Simulation summary

According to r2SCAN+U, AcVO3 in Pm-3m, No. 221 has a shear modulus of 71.6 GPa and a Young's modulus of 191 GPa.

According to r2SCAN+rVV10, Ac2NCl3 in Ibam, No. 72 has a density of 6.02 g/cm³ and a cohesive energy of 5.33 eV/atom.

At the r2SCAN level, UTaO5 in Pma2 shows a magnetic moment of 0.0 μB per atom.

According to r2SCAN, K2NpO4 in I4/mmm, No. 139 has a volume of 17 Å³ per atom.